Computed values

We ran BEEF-vdW on a titanium-for-vanadium substitution (Ti_V) (site 1 of 2) in Zr3V3C (Fd-3m) (substituted fraction x = 1/12) and found that its density of states within about 0.4 eV of the Fermi level is 1.320 states/eV per atom.

We ran PBEsol on the (010) surface of CaAgSb (Pnma) (9.1 Å film) and found that its mean distance to the nearest neighbour is 2.840 Å, its distance between the film's outermost nuclei is 7.180 Å and its shortest distance between two atoms is 2.739 Å.